First-principles data

* amorphous In-Ga-Zn oxide (In:Ga:Zn = 1:1:2), Zn atom (bonded to 4 O; 3.44 Å from the defect) at an O vacancy (charge +2; the missing O was bonded to 1 In and 3 Zn; nearest metals In at 2.1 Å, Zn at 2.3 Å, Zn at 2.5 Å, Zn at 2.8 Å and Ga at 3.4 Å): r2SCAN (remark: such values missed their lab check; a learned potential made the glass) nuclear quadrupole coupling constant C_Q of ⁶⁷Zn 10.2 MHz, quadrupolar asymmetry 0.63
* amorphous InGaZnO₄, Zn atom (bonded to 5 O at 1.95 to 2.18 Å), defect-free, melt-quenched sample 4: LAK on r²SCAN geometries (remark: such values missed their lab check; a learned potential made the glass) nuclear quadrupole coupling constant C_Q of ⁶⁷Zn -16.4 MHz